Simulation summary

| Crystal | Symmetry | Theory | Average volume per atom [Å³ per atom] |
|---|---|---|---|
| HgGaBr$_{4}$ | P$\bar{1}$, no. 2 | rVV10 | 31.2 |